{"formula": "IrPdZnAl", "sg": "P4mm", "xc": "DFT-r2SCAN", "electron occupation of the 5d subshell per iridium atom": 8.3, "occupied Ir 5d band centre relative to EF [eV]": -3.36, "electron occupation of the 4d subshell per palladium atom": 9.4, "occupied Pd 4d band centre relative to EF [eV]": -3.93, "electron occupation of the 3d subshell per zinc atom": 10, "occupied Zn 3d band centre relative to EF [eV]": -7.62}
{"formula": "Np₃ScNa₄N₈", "sg": "C2/m", "xc": "DFT-r2SCAN", "electron occupation of the 2p subshell per nitrogen atom": 3.9, "occupied N 2p band centre relative to EF [eV]": -3.12}
{"formula": "PtY₄", "sg": "I4/m", "xc": "DFT-r2SCAN", "K0 [GPa]": 54}
{"formula": "Ra2NpS4", "sg": "Pbam", "xc": "r2SCAN+rVV10", "average volume per atom [Å³/atom]": 31}